Relaxed structures from a DFT study of these cases, among others:
- the reaction H(surface) + HF(g) → F(surface) + H2(g) on Si(100)-(2×1), with one H on each dimer atom, after replacing 0.8 H per nm² by F
- the reaction H(surface) + 1/2 F2(g) → F(surface) + 1/2 H2(g) on Si(100)-(2×1), with one H on each dimer atom, after replacing 0.8 H per nm² by F
- the removal of one surface atom as SiF(g) on Si(100)-(2×1), with one H on each dimer atom, after replacing 0.8 H per nm² by F
- the removal of one surface atom as SiH(g) on Si(100)-(2×1), with one H on each dimer atom
- the reaction H(surface) + HF(g) → F(surface) + H2(g) on Si(100)-(2×1), with one H on each dimer atom, after replacing 1.7 H per nm² by F
- the reaction H(surface) + 1/2 F2(g) → F(surface) + 1/2 H2(g) on Si(100)-(2×1), with one H on each dimer atom, after replacing 1.7 H per nm² by F
- the removal of one surface atom as SiF(g) on Si(100)-(2×1), with one H on each dimer atom, after replacing 1.7 H per nm² by F
- the removal of one surface atom as SiF2(g) on Si(100)-(2×1), with one H on each dimer atom, after replacing 1.7 H per nm² by F

They can include metastable forms and reference structures, such as a clean host or a free molecule. Learned potentials proposed many of the starting structures, and made any amorphous part.

The surface at one coverage (FH23Si56), relaxed in r2SCAN+rVV10 with the first 32 atoms held:
80
Lattice="10.8715 0 0 0 10.8715 0 0 0 30" pbc="T T F"
H 0.806 0.806 2.006
H 6.239 0.804 2
H 1.912 1.912 2.006
H 7.35 1.914 2
H 3.524 3.524 2.006
H 8.957 3.522 2
H 4.63 4.63 2.006
H 10.068 4.632 2
H 0.804 6.239 2
H 6.242 6.242 2.006
H 7.348 7.348 2.006
H 1.914 7.35 2
H 3.522 8.957 2
H 8.959 8.959 2.006
H 4.632 10.068 2
H 10.066 10.066 2.006
Si 0 0 2.928
Si 5.436 0 2.928
Si 2.718 2.718 2.928
Si 8.154 2.718 2.928
Si 0 5.436 2.928
Si 5.436 5.436 2.928
Si 2.718 8.154 2.928
Si 8.154 8.154 2.928
Si 4.077 1.359 4.287
Si 9.513 1.359 4.287
Si 1.359 4.077 4.287
Si 6.795 4.077 4.287
Si 4.077 6.795 4.287
Si 9.513 6.795 4.287
Si 1.359 9.513 4.287
Si 6.795 9.513 4.287
Si 8.131 0.021 5.643
Si 5.459 2.695 5.643
Si 10.848 2.742 5.643
Si 8.177 5.413 5.643
Si 2.697 5.459 5.643
Si 0.023 8.13 5.643
Si 5.411 8.179 5.643
Si 2.74 10.849 5.643
Si 1.358 1.36 6.916
Si 4.08 4.078 6.919
Si 6.794 6.796 6.915
Si 9.512 9.51 6.919
Si 6.795 1.358 7.081
Si 9.512 4.077 7.084
Si 1.36 6.795 7.081
Si 4.075 9.514 7.085
Si 10.87 0.001 8.231
Si 2.717 2.72 8.231
Si 5.436 5.443 8.235
Si 8.146 8.154 8.235
Si 5.433 0.005 8.484
Si 8.154 2.714 8.481
Si 0.004 5.435 8.48
Si 2.713 8.156 8.484
Si 9.589 1.282 9.725
Si 3.997 1.439 9.725
Si 1.436 4.001 9.725
Si 6.717 4.145 9.722
Si 4.147 6.724 9.725
Si 9.445 6.873 9.721
Si 6.866 9.443 9.726
Si 1.279 9.592 9.725
Si 2.208 0.51 10.944
Si 0.505 2.213 10.945
Si 4.924 3.228 10.946
Si 3.223 4.932 10.945
Si 7.638 5.952 10.918
Si 5.931 7.659 10.942
Si 10.362 8.666 10.946
Si 8.658 10.367 10.945
H 2.587 0.131 12.337
H 0.126 2.592 12.338
H 5.305 2.848 12.338
H 2.844 5.31 12.338
H 5.573 8.017 12.346
H 10.741 8.284 12.338
H 8.28 10.746 12.338
F 8.045 5.546 12.424

The surface at one coverage (F2H22Si56), relaxed in r2SCAN+rVV10 with the first 32 atoms held:
80
Lattice="10.8715 0 0 0 10.8715 0 0 0 30" pbc="T T F"
H 0.806 0.806 2.006
H 6.239 0.804 2
H 1.912 1.912 2.006
H 7.35 1.914 2
H 3.524 3.524 2.006
H 8.957 3.522 2
H 4.63 4.63 2.006
H 10.068 4.632 2
H 0.804 6.239 2
H 6.242 6.242 2.006
H 7.348 7.348 2.006
H 1.914 7.35 2
H 3.522 8.957 2
H 8.959 8.959 2.006
H 4.632 10.068 2
H 10.066 10.066 2.006
Si 0 0 2.928
Si 5.436 0 2.928
Si 2.718 2.718 2.928
Si 8.154 2.718 2.928
Si 0 5.436 2.928
Si 5.436 5.436 2.928
Si 2.718 8.154 2.928
Si 8.154 8.154 2.928
Si 4.077 1.359 4.287
Si 9.513 1.359 4.287
Si 1.359 4.077 4.287
Si 6.795 4.077 4.287
Si 4.077 6.795 4.287
Si 9.513 6.795 4.287
Si 1.359 9.513 4.287
Si 6.795 9.513 4.287
Si 8.128 0.025 5.643
Si 5.458 2.696 5.643
Si 10.851 2.738 5.644
Si 8.177 5.413 5.643
Si 2.693 5.461 5.643
Si 0.022 8.132 5.643
Si 5.416 8.174 5.644
Si 2.741 10.848 5.643
Si 1.361 1.357 6.922
Si 4.075 4.079 6.915
Si 6.797 6.793 6.922
Si 9.511 9.515 6.915
Si 6.793 1.361 7.084
Si 9.514 4.076 7.078
Si 1.357 6.797 7.084
Si 4.078 9.511 7.078
Si 10.863 0.002 8.236
Si 2.716 2.727 8.236
Si 5.427 5.438 8.236
Si 8.152 8.162 8.236
Si 8.155 2.722 8.48
Si 10.867 5.435 8.48
Si 2.719 8.158 8.48
Si 5.431 10.87 8.48
Si 9.584 1.29 9.727
Si 3.996 1.429 9.723
Si 1.428 4.006 9.726
Si 6.725 4.158 9.723
Si 4.148 6.726 9.727
Si 9.432 6.865 9.723
Si 6.864 9.442 9.726
Si 1.289 9.594 9.722
Si 0.501 2.217 10.948
Si 4.918 3.237 10.918
Si 3.211 4.943 10.944
Si 5.937 7.653 10.948
Si 10.353 8.673 10.918
Si 8.646 10.379 10.944
Si 2.204 0.514 10.95
Si 7.64 5.95 10.95
H 2.586 0.132 12.339
H 0.123 2.595 12.34
H 2.852 5.302 12.348
H 8.022 5.568 12.339
H 5.559 8.031 12.34
H 8.288 10.738 12.348
F 5.326 2.828 12.424
F 10.762 8.264 12.424

The surface at one coverage (F4H20Si56), relaxed in r2SCAN+rVV10 with the first 32 atoms held:
80
Lattice="10.8715 0 0 0 10.8715 0 0 0 30" pbc="T T F"
H 0.806 0.806 2.006
H 6.239 0.804 2
H 1.912 1.912 2.006
H 7.35 1.914 2
H 3.524 3.524 2.006
H 8.957 3.522 2
H 4.63 4.63 2.006
H 10.068 4.632 2
H 0.804 6.239 2
H 6.242 6.242 2.006
H 7.348 7.348 2.006
H 1.914 7.35 2
H 3.522 8.957 2
H 8.959 8.959 2.006
H 4.632 10.068 2
H 10.066 10.066 2.006
Si 0 0 2.928
Si 5.436 0 2.928
Si 2.718 2.718 2.928
Si 8.154 2.718 2.928
Si 0 5.436 2.928
Si 5.436 5.436 2.928
Si 2.718 8.154 2.928
Si 8.154 8.154 2.928
Si 4.077 1.359 4.287
Si 9.513 1.359 4.287
Si 1.359 4.077 4.287
Si 6.795 4.077 4.287
Si 4.077 6.795 4.287
Si 9.513 6.795 4.287
Si 1.359 9.513 4.287
Si 6.795 9.513 4.287
Si 8.135 0.019 5.643
Si 5.461 2.693 5.643
Si 10.847 2.743 5.643
Si 8.173 5.417 5.644
Si 2.699 5.455 5.643
Si 0.025 8.129 5.643
Si 5.411 8.179 5.643
Si 2.737 10.853 5.644
Si 1.355 1.363 6.922
Si 4.081 4.074 6.922
Si 6.791 6.799 6.922
Si 9.517 9.509 6.922
Si 6.798 1.356 7.078
Si 9.509 4.081 7.078
Si 1.363 6.791 7.078
Si 4.073 9.516 7.078
Si 0 0 8.241
Si 2.718 2.719 8.241
Si 5.436 5.436 8.241
Si 8.153 8.155 8.241
Si 5.436 0 8.475
Si 8.153 2.718 8.475
Si 0 5.436 8.475
Si 2.718 8.154 8.475
Si 9.585 1.296 9.725
Si 4.014 1.432 9.725
Si 1.422 4.005 9.726
Si 6.722 4.14 9.726
Si 4.15 6.732 9.725
Si 9.449 6.868 9.725
Si 6.858 9.44 9.726
Si 1.286 9.576 9.726
Si 2.206 0.513 10.923
Si 3.23 4.924 10.923
Si 7.641 5.949 10.923
Si 8.666 10.36 10.923
Si 0.499 2.219 10.952
Si 4.937 3.217 10.953
Si 5.935 7.655 10.952
Si 10.373 8.653 10.953
F 2.615 0.104 12.424
H 0.136 2.582 12.351
H 5.3 2.854 12.351
F 2.822 5.334 12.425
F 8.051 5.54 12.424
H 5.572 8.017 12.351
H 10.735 8.29 12.351
F 8.258 10.769 12.425

The surface at one coverage (F6H18Si56), relaxed in r2SCAN+rVV10 with the first 32 atoms held:
80
Lattice="10.8715 0 0 0 10.8715 0 0 0 30" pbc="T T F"
H 0.806 0.806 2.006
H 6.239 0.804 2
H 1.912 1.912 2.006
H 7.35 1.914 2
H 3.524 3.524 2.006
H 8.957 3.522 2
H 4.63 4.63 2.006
H 10.068 4.632 2
H 0.804 6.239 2
H 6.242 6.242 2.006
H 7.348 7.348 2.006
H 1.914 7.35 2
H 3.522 8.957 2
H 8.959 8.959 2.006
H 4.632 10.068 2
H 10.066 10.066 2.006
Si 0 0 2.928
Si 5.436 0 2.928
Si 2.718 2.718 2.928
Si 8.154 2.718 2.928
Si 0 5.436 2.928
Si 5.436 5.436 2.928
Si 2.718 8.154 2.928
Si 8.154 8.154 2.928
Si 4.077 1.359 4.287
Si 9.513 1.359 4.287
Si 1.359 4.077 4.287
Si 6.795 4.077 4.287
Si 4.077 6.795 4.287
Si 9.513 6.795 4.287
Si 1.359 9.513 4.287
Si 6.795 9.513 4.287
Si 8.136 0.018 5.644
Si 5.457 2.697 5.644
Si 10.848 2.742 5.643
Si 8.175 5.415 5.643
Si 2.7 5.454 5.644
Si 0.021 8.133 5.644
Si 5.412 8.178 5.643
Si 2.739 10.851 5.643
Si 1.357 1.361 6.92
Si 4.079 4.075 6.932
Si 6.793 6.797 6.92
Si 9.515 9.511 6.931
Si 6.797 1.357 7.07
Si 9.511 4.079 7.077
Si 1.361 6.793 7.07
Si 4.075 9.515 7.077
Si 0.011 0 8.249
Si 2.718 2.708 8.249
Si 5.446 5.436 8.249
Si 8.154 8.144 8.249
Si 5.441 0.002 8.467
Si 8.152 2.714 8.467
Si 0.005 5.438 8.467
Si 2.716 8.15 8.467
Si 9.577 1.295 9.723
Si 4.023 1.424 9.728
Si 1.424 4.013 9.723
Si 6.73 4.131 9.729
Si 4.141 6.731 9.723
Si 9.459 6.86 9.728
Si 6.859 9.449 9.723
Si 1.294 9.567 9.729
Si 2.222 0.497 10.925
Si 0.509 2.209 10.926
Si 3.237 4.917 10.927
Si 7.658 5.933 10.925
Si 5.945 7.645 10.926
Si 8.673 10.353 10.927
Si 4.944 3.211 10.957
Si 10.379 8.646 10.957
F 2.607 0.112 12.435
F 0.121 2.598 12.432
H 5.306 2.847 12.354
F 2.824 5.331 12.421
F 8.043 5.548 12.435
F 5.556 8.033 12.432
H 10.742 8.283 12.354
F 8.26 10.767 12.421

The surface at one coverage (F8H16Si56), relaxed in r2SCAN+rVV10 with the first 32 atoms held:
80
Lattice="10.8715 0 0 0 10.8715 0 0 0 30" pbc="T T F"
H 0.806 0.806 2.006
H 6.239 0.804 2
H 1.912 1.912 2.006
H 7.35 1.914 2
H 3.524 3.524 2.006
H 8.957 3.522 2
H 4.63 4.63 2.006
H 10.068 4.632 2
H 0.804 6.239 2
H 6.242 6.242 2.006
H 7.348 7.348 2.006
H 1.914 7.35 2
H 3.522 8.957 2
H 8.959 8.959 2.006
H 4.632 10.068 2
H 10.066 10.066 2.006
Si 0 0 2.928
Si 5.436 0 2.928
Si 2.718 2.718 2.928
Si 8.154 2.718 2.928
Si 0 5.436 2.928
Si 5.436 5.436 2.928
Si 2.718 8.154 2.928
Si 8.154 8.154 2.928
Si 4.077 1.359 4.287
Si 9.513 1.359 4.287
Si 1.359 4.077 4.287
Si 6.795 4.077 4.287
Si 4.077 6.795 4.287
Si 9.513 6.795 4.287
Si 1.359 9.513 4.287
Si 6.795 9.513 4.287
Si 8.134 0.02 5.643
Si 5.456 2.698 5.644
Si 10.852 2.738 5.643
Si 8.174 5.416 5.643
Si 2.698 5.456 5.643
Si 0.02 8.134 5.643
Si 5.416 8.174 5.643
Si 2.738 10.852 5.643
Si 1.359 1.36 6.93
Si 4.077 4.077 6.93
Si 6.795 6.795 6.93
Si 9.513 9.513 6.93
Si 6.795 1.359 7.069
Si 9.513 4.077 7.069
Si 1.359 6.795 7.069
Si 4.077 9.513 7.069
Si 0 0.001 8.256
Si 2.718 2.719 8.257
Si 5.436 5.437 8.257
Si 8.154 8.155 8.256
Si 5.436 0.001 8.46
Si 8.154 2.719 8.46
Si 0 5.436 8.46
Si 2.718 8.154 8.46
Si 9.568 1.304 9.726
Si 4.021 1.415 9.726
Si 1.415 4.022 9.726
Si 6.739 4.133 9.726
Si 4.133 6.74 9.726
Si 9.457 6.851 9.726
Si 6.851 9.458 9.726
Si 1.304 9.569 9.726
Si 2.215 0.503 10.93
Si 0.503 2.216 10.93
Si 4.933 3.221 10.93
Si 3.221 4.934 10.93
Si 7.651 5.939 10.93
Si 5.938 7.652 10.93
Si 10.369 8.657 10.93
Si 8.656 10.37 10.93
F 2.605 0.114 12.433
F 0.113 2.605 12.433
F 5.323 2.832 12.433
F 2.831 5.323 12.433
F 8.041 5.55 12.433
F 5.549 8.041 12.433
F 10.758 8.268 12.433
F 8.267 10.759 12.433
